formula  space group  case  lab value  functional  remark  result
lone ruthenium atom on a free-standing one-layer 1T-TiS₂ membrane with one missing S atom in the top face  -  -  -  RPBE on r²SCAN+rVV10 geometries  not checked against measurements; a lower state that displaces an atom of the sheet isn't counted  out-of-plane migration barrier through the layer, starting at the deepest site 1.54 eV
Mo (311)  Im3̄m, #229  vicinal to (211), no surface reconstruction  Mo (Im-3m): work function = 4.5 eV (polycrystal, Kelvin probe)  DFT (PBEsol)  not checked against measurements  work function 3.99 eV
Ca/Ti co-substituted wurtzite AlN with cation-site fractions of 25% Ca and 25% Ti  -  fully relaxed Al₂₄Ca₁₂Ti₁₂N₄₈ supercell, one special quasi-random structure  -  r²SCAN+rVV10  -  open-circuit longitudinal sound velocity along the c axis 8.17 km s⁻¹
gaseous C3H8  -  name: propane  -  r²SCAN-D4//ωB97X-D3(BJ)  -  adiabatic ionisation energy 10.42 eV
gaseous Ni(CO)3(PF3)  -  name: tricarbonyl(trifluorophosphine)nickel  -  ωB97X-D3(BJ)  -  r(Ni-C) (center to ligand) 1.833 Å; Ni-P internuclear distance 2.108 Å; angle between two Ni–C bonds 111 degrees; angle subtended at Ni by C and P 108 degrees
gaseous ZrCpF  -  name: (cyclopentadienyl)fluorozirconium  -  ωB97M-V//ωB97X-D3(BJ)  -  Zr(5s) character of the hole left by vertical ionisation 52 %; Zr(4d) character of the hole left by vertical ionisation 43 %; RMS radius of the vertically ionized orbital 1.9 Å
oxygen vacancy with added fluorine near the interface between HfO₂ and (001) silicon  -  0.3 Å into the amorphous HfO2 from interface 1, the upper (001) face of Si against HfO2  -  DFT (r2SCAN)  one site in one model; the defect moves or rebonds away from this site; a nearby site is lower; not checked against measurements  binding energy (positive if bound) relative to interstitial F 6.0 Å into the amorphous HfO2 (Fermi level at the VBM of Si) 1.85 eV; binding energy (positive if bound) relative to interstitial F 6.0 Å into the amorphous HfO2 (Fermi level at mid-gap of Si) 1.09 eV; binding energy (positive if bound) relative to interstitial F 6.0 Å into the amorphous HfO2 (Fermi level at the CBM of Si) 0.33 eV
aqueous cleavage of the Si-O bond of Si(OH)-O at a bridgehead of the cage Si(OSiH2O)3SiH (a cluster model of SiO2) by HF with H3O⁺  -  reactants plus 3 explicit H2O, preformed etchant complex conc. 1 M, associative mechanism  -  LC-ωPBE-D3(BJ)/SMD//B3LYP-D4  this method missed its lab check  relative Gibbs energy of the pre-reactive complex (25 °C, separated reactants as zero) 33.9 kJ mol⁻¹; Gibbs free energy difference ΔG at 25 °C of transition state 1 (Si-F formation accompanied by H transfer) with respect to the sum of the isolated reactants 73.8 kJ mol⁻¹; free energy of the adduct intermediate relative to the isolated reactants at 25 °C 53.1 kJ mol⁻¹; relative Gibbs energy of TS2 (Si-O cleavage and H transfer, 25 °C, separated reactants = 0) 55.4 kJ mol⁻¹; relative Gibbs energy of the post-reaction complex (25 °C, separated reactants as zero) 9.3 kJ mol⁻¹
ZrMoGe  Pnma  r2SCAN structure, axes b < a < c  -  r²SCAN + Boltzmann transport with a constant mean free path  not checked against measurements  transverse Lorentz-force magnetoresistance Δρ/ρ (mean over three axes, B × MFP = 100 T nm) 3.2 %; transverse Lorentz-force magnetoresistance Δρ/ρ (mean over three axes, B × MFP = 1000 T nm) 79 %; orbital magnetoresistance with field parallel to current (average of three axes, B times mean free path = 100 T nm) 1.3 %; orbital magnetoresistance with field parallel to current (average of three axes, B times mean free path = 1000 T nm) 26 %
the gas-phase dissociative electron attachment e⁻ + SiBr3 → SiBr2⁻ + Br  -  -  -  ωB97M-V//ωB97X-D3(BJ)  not checked against measurements  thermodynamic threshold (T = 0 K) 0.65 eV
anatase TiO2 with 1 Mg for Ti and 2 F for O in 16 formula units  -  lowest arrangement found, stress-free, space group C2, the ideal anatase cell's axes a ≤ b  -  PBEsol on r²SCAN+rVV10 geometries  not checked against measurements  average Born effective charge of O along the a axis -3.15 e; average Born dynamical charge of O along b -3.15 e; avg. O Born effective charge (BEC, cc component) -2.70 e; average Born effective charge of F along the a axis -1.43 e; average Born dynamical charge of F along b -1.43 e; avg. F Born effective charge (BEC, cc component) -1.65 e
V_O defect in the interface region of a-HfO₂ on a-InGaZnO₄  -  0.0 Å into the amorphous HfO2 from interface 1, total charge +2, reaction: H in the O vacancy + H on a nearby anion → the vacancy + H2  -  hybrid DFT (HSE06)  one path at one site in one model; may include a change elsewhere in the stack; the products have a lower arrangement; not checked against measurements  barrier height for the reverse reaction 0.65 eV; energy change of the reaction (products minus reactants) 0.78 eV
the gas-phase dissociation SnEt → Sn + C2H5  -  -  -  B2GP-PLYP-D3(BJ)//ωB97X-D3(BJ)  not checked against measurements; an atom's spin-orbit lowering may be too small  BDE at 0 K 2.03 eV
amorphous multicomponent oxide with In, Ga and Zn cations in a mole ratio of 1:1:2  -  O atom (bonded to 1 In and 3 Zn at 1.95 to 2.16 Å), pristine, quenched model 6  -  DFT (r2SCAN)  such values missed their lab check; a learned potential made the glass  nuclear quadrupole coupling constant C_Q of ¹⁷O -2.40 MHz; electric-field-gradient (EFG) asymmetry η 0.48
gaseous RhH(CO)  -  name: carbonylhydridorhodium  -  binary-encounter-Bethe (BEB) theory on Hartree-Fock orbitals with an ωB97M-V threshold  not checked against measurements; Hartree-Fock's electronic state may differ from DFT's  Maxwellian electron-impact ionization rate coefficient at Te = 2 eV 4.2e-16 m³/s; Maxwellian electron-impact ionization rate coefficient at Te = 3 eV 2.7e-15 m³/s; Maxwellian electron-impact ionization rate coefficient at Te = 5 eV 1.5e-14 m³/s; Maxwellian electron-impact ionization rate coefficient at Te = 10 eV 6.7e-14 m³/s
pristine (100) surface of TiN  -  reaction [C4H9O3P]H* + HfCl4 → [C4H9O3P]HfCl3* + HCl at a full inhibitor layer of butylphosphonic acid (bound by BuPO3H2 → PC4H10O3* + ½ H2; 5.6 per nm²), less one molecule per cell,, slab cell with a surface area of 1.78 nm²  -  optB88-vdW//r²SCAN+rVV10  not checked against measurements; the separated products may be too high  reaction energy to the fully separated products, referenced to the separated reactants 0.89 eV
t-phase Hf₀.₅Zr₀.₅O₂ (space group P42/nmc) with 3.12 cation% Ga and 3.12 cation% Ta  -  fully relaxed Hf₁₅Zr₁₅GaTaO₆₄ supercell, one special quasi-random structure  -  r²SCAN+rVV10  not checked against measurements  ε∞ (mean) 4.92
NO adsorbed on the (110) facet of tetragonal-phase MoSi₂ terminated by molybdenum and silicon  -  -  -  RPBE//rev-vdW-DF2  the same calculation in rev-vdW-DF2 missed its lab check on binding energies; some starts fell apart, so it may be short-lived  harmonic Gibbs free energy of adsorption at 10 Pa and 200 °C -1.03 eV; harmonic Gibbs free energy of adsorption at 10 Pa and 300 °C -0.77 eV; harmonic Gibbs free energy of adsorption at 10 Pa and 400 °C -0.51 eV
gas-phase addition pathway from MoO₂F₂ + BCl₃ to MoO(BCl₂O)ClF₂  -  -  -  ωB97X-D3(BJ)  -  ΔS_rxn at 298 K and 1 bar -166.5 J/(mol K); ΣZPE(products) − ΣZPE(reactants) 6.0 kJ mol⁻¹
hydroxylated m-ZrO₂(1̄11) surface (4.5 bridging OH/nm²)  -  reaction aniline → NHPh* + H* (by N-H scission), slab cell with a surface area of 1.33 nm²  -  HSE06-D3(BJ)//r²SCAN+rVV10  r2SCAN+rVV10 missed its lab check on barriers  ETS relative to the separated reactants -0.90 eV
amorphous Al₂O₃ film surface with an areal OH density of 7.2/nm²  -  reaction [C6H6N]* + Mo(cht)(CO)3 → [C6H6N]Mo(cht)(CO)2* + CO (Mo(cht)(CO)3 = tricarbonyl(cycloheptatriene)molybdenum) at a full inhibitor layer of aniline (bound by aniline + OH* → C6H6N* + H2O; 4.5 per nm²), surface cell area 1.11 nm², p = 10 Pa  -  transition-state theory on optB88-vdW//r²SCAN+rVV10  not checked against measurements; from a constrained structure, not a true saddle; one patch of a glass that a learned potential made; the final products' energy is unknown; the slab has a lower form; with estimated vibrations  base-10 logarithm of the per-site net rate in s⁻¹ at 150 °C, assuming no competing reactions -63.7; base-10 logarithm of the per-site net rate in s⁻¹ at 250 °C, assuming no competing reactions -52.0; base-10 logarithm of the per-site net rate in s⁻¹ at 350 °C, assuming no competing reactions -44.0
the reaction CCHCH2CCCH2CH2CO* → CCHCHCCCH2CH2CO* + H* on Ru(0001)  -  -  -  optB88-vdW//rev-vdW-DF2  not checked against measurements  reaction energy with each species adsorbed separately -0.03 eV
wurtzite ZnO  P6₃mc, #186  hydrogen replacing oxygen, +1 charge state, 1 × 10²⁰ defects per cm³, excluding scattering by free carriers, isotropic average  -  r²SCAN + T-matrix and Boltzmann transport  this method missed its lab check on dopants that give free carriers; the defect's scattering is probably a little low; rough, as an atom is too loosely held to be harmonic  lattice thermal conductivity at room temperature with a boundary scattering length of 20 nm 9.07 W m-1 K-1; lattice thermal conductivity at room temperature with a boundary scattering length of 100 nm 15.1 W m-1 K-1; lattice thermal conductivity at room temperature with a boundary scattering length of 1000 nm 21.2 W m-1 K-1
amorphous multicomponent oxide with In, Ga and Zn cations in a mole ratio of 3:1:2  -  O atom (bonded to 2 In and 1 Ga; 2.86 Å from the defect) at an O vacancy holding one H (charge +1; as H on metal; the missing O was bonded to 3 In and 1 Zn; nearest metals Zn at 2.0 Å, In at 2.2 Å, In at 2.5 Å, In at 2.5 Å and In at 3.6 Å)  -  HSE06 on r²SCAN geometries  such values missed their lab check; a learned potential made the glass  nuclear quadrupole coupling constant C_Q of ¹⁷O 5.71 MHz
intermediate formed when TaCl₅ undergoes gas-phase ligand exchange with BH₃ to yield TaHCl₄ and BH₂Cl  -  spin singlet, original and newly formed bonds coexisting  -  PW6B95-D3(BJ)//ωB97X-D3(BJ)  not checked against measurements  ΔH_298 with respect to the isolated reactants -80.5 kJ mol⁻¹
gaseous Ag(OMe)  -  -  -  ωB97M-V//PBE0-D3(BJ)  -  spin multiplicity of the ground state 1
gas-phase reaction TaH → Ta + H  -  -  -  a collision-limit estimate on ωB97M(2)//PBE0-D3(BJ)  not checked against measurements; spin-orbit coupling is treated only roughly; a ground state's spin is unsure  log10(k∞,max/s⁻¹) at 200 °C -9.5; log10(k∞,max/s⁻¹) at 300 °C -5.2; log10(k∞,max/s⁻¹) at 400 °C -2.2
amorphous In-Ga-O with In:Ga = 1:1  -  O atom (neighbours Ga at 1.81 Å (which has 4 O), In at 2.06 Å (6 O), In at 2.30 Å (6 O); 2.9 Å from the defect) at an O vacancy (charge 0; the missing O was bonded to 1 In and 2 Ga; nearest metals Ga at 1.6 Å, In at 2.2 Å, Ga at 3.1 Å, Ga at 3.7 Å and In at 3.8 Å)  -  LAK ΔSCF on r²SCAN geometries  not checked against measurements; a learned potential made the glass  O 1s XPS binding energy shift vs. the mean over O atoms in the defect-free film 0.09 eV
rocksalt-TaC(001)/fcc-Ir(111) interface  -  written bottom/top, 10:15 surface unit cells matched, mismatch strain up to 1.9%, each crystal twisted by 4° from the previous one (close-packed rows)  -  LAK + Landauer transport  the same calculation in r2SCAN missed its lab check on sharp joins of pure metals; an idealized interface  resistance-area product 1.67 fΩ m²; average reflection probability for electrons incident from the lower TaC 57.4 %; electron reflection coefficient R (mean), top Ir side incidence 78.0 %; Landauer conductance divided by cross-sectional area 0.4052 ×10¹⁵ S/m²
Si  Fd3̄m, #227  under (111)[112̄] shear, all other stress components relaxed  -  DFT (r2SCAN)  -  minimum eigenvalue of the acoustic tensor at 28% shear strain 11.3 GPa
amorphous In-Zn oxide (In:Zn = 2:1)  -  O atom (bonded to 2 In and 2 Zn at 1.91 to 2.17 Å), defect-free, quenched sample 1  -  r²SCAN with semicore states  such values missed their lab check; a learned potential made the glass  nuclear quadrupole coupling constant C_Q of ¹⁷O -1.47 MHz
conversion of surface-bound Al(CH₃)₃ and WF₆ into surface-bound Al(CH₃)₃F and WF₅ on W(110)  -  -  -  harmonic transition-state theory on r²SCAN+rVV10//rev-vdW-DF2  the same calculation in rev-vdW-DF2 missed its lab check on barriers; a pose with a barely broken bond is lower; no saddle, as the path falls straight to the products; further bonds break past the saddle  log10 kb (s⁻¹ per site, unit coverages) at 300 °C -2.2